Simulation summary

r²SCAN on HSE06 geometries run on monoclinic HfO2, C-C pair (C_O–C_O), charge +1, spin 1/2, on the O site with 3 Hf at a mean 2.08 Å and the O site with 3 Hf at a mean 2.08 Å, about C1 symmetry, nucleus: Hf with 5 O at 2.08 to 2.18 Å and 2 C at 2.22 to 2.29 Å, 2.29 Å from the atom with the most spin (remark: hardly checked against measurements for such a metal; the orbital term is left out, and may be large; the isotropic part lacks core polarization) finished: ¹⁷⁷Hf Fermi contact hyperfine interaction = -18.5 MHz, ¹⁷⁷Hf anisotropic hyperfine parameter b (A∥ = a + 2b) = 14.8 MHz